DFT results

At the LDA level, a (110)-oriented NbMo surface (space group No. 141) (9.0 Å film) shows a specific surface energy of 2.9 J/m2.
According to MACE-MPA-0 (machine-learned potential), the (010) surface of Au3In2Sb (space group C2/m) (10.5 Å film) has a specific surface energy of 0.2 J/m2.
At the PBEsol+D3(BJ) level, the point defect Ga_i^{×} in InGa3AlAs5 (space group No. 8) (30-atom cell, from the pure elements) (remark: doubtful: it includes the strain energy of another functional's geometry) shows a defect formation energy of 1.8 eV.
At the LDA level, the point defect Sn_Nb (14-fold site) in TiNb2Mo4 (space group No. 8) (1 in 8) (remark: doubtful: it includes the strain energy of another functional's geometry) shows a ΔE_sub of -0.2 eV.
According to PET-OMat-S (machine-learned potential), P substituting for Si (site 4 of 5) in Sn3Si5 (space group R3m) (under +1.6% of biaxial strain in the (0001) plane, 1 in 20) has a ΔE_sub of 0.3 eV.
According to r²SCAN, Hf3ZrN4 (space group No. 44) has a N(E) within ~0.4 eV of EF of 0.223 states/eV per atom.
According to MACE-MPA-0+D3(BJ) (machine-learned potential), the point defect V_O^{×} (next to 1 Hf and 1 Zr) in Hf3ZrO8 (space group No. 121) (24-atom cell, from the pure elements) has a defect formation energy of 5.9 eV.
At the HSE06@PBE level, MgZnSe2 (space group No. 156) shows a computed largest spacing between adjacent energy levels near the Fermi level of 2.680 eV and a computed HOMO-LUMO gap of 2.680 eV.
At the PBE+D4 level, the point defect Sb_S in a sheet of InS (indium monosulfide) (25% Sb) (remark: doubtful) shows a workfunction of 6.2 eV.
At the r²SCAN level, A-type gadolinium oxide shows a total magnetic moment per atom of 2.8 μB per atom.
According to GGA-PBE, a (10-10)-oriented HfTaC2 surface (space group No. 166) (4.6 Å film) has a workfunction of 4.3 eV.
According to GGA-PBEsol, a (100)-oriented Sc4AlN5 surface (space group No. 12) (18.0 Å film) has a specific surface energy of 3.6 J/m2.
At the GGA-PBE level, Si4GeC3 (space group No. 215) (remark: doubtful) shows a N(E) within ~0.4 eV of EF of 0.106 states/eV per atom.
At the GGA-PBE level, the (010) surface of WMoSi4 (space group Cmmm) (3.9 Å film) shows a workfunction of 4.5 eV.
At the MACE-MPA-0 (machine-learned potential) level, MgCdSnGeO6 (space group No. 146) shows a Debye temperature from elastic constants of 540.2 K.
At the WC level, SnSi3CGe3 (space group Pm) shows a N(E) within ~0.4 eV of EF of 0.195 states/eV per atom.